First-principles data

According to PBEsol+D3(BJ), cubic perovskite CsF$_{3}$Hg ((111)-plane biaxial strain: -3.6%) has a conduction-band effective mass of 0.33 mₑ. According to PET-MAD-S 1.6 (machine-learned potential), Mg$_{2}$SeTe [R-3m] has an elastic constant C$_{44}$ of 37.30 GPa, a Poisson's ratio ν$_{H}$ in the Hill approximation of 0.222, a v$_{L}$ (polycrystal) of 4.806 km/s, a polycrystalline shear wave velocity of 2.872 km/s and a Debye temperature Θ$_{D}$ from the average sound velocity of 331.2 K. According to GGA-PBEsol, Al$_{5}$N$_{2}$P$_{3}$ [Imm2] (keeping the Al$_{5}$N$_{2}$As$_{3}$ lattice) (remark: without LO-TO splitting) has a highest Γ-point phonon frequency of 638 cm^-1. At the rVV10 level, AlInO$_{3}$ [C2/m] (remark: without LO-TO splitting) shows a highest Γ-point phonon frequency of 741 cm^-1. At the GGA-PBEsol level, Al$_{6}$AsPS$_{4}$ [C2/m] shows a V/N of 16.8 Å³ per atom. According to PET-OMAD-S (machine-learned potential), TaZn$_{2}$ [I4/mmm] has an E$_{f}$ of -0.03 eV atom⁻¹. According to GGA-PBEsol, IrPtRh$_{2}$ [I-4m2] has a Debye temperature Θ$_{D}$ from the average sound velocity of 428.4 K. At the HSE level, CuHfInZr [I4/mmm] (at a pressure of 15 GPa) shows a V/N of 17.4 Å³ per atom.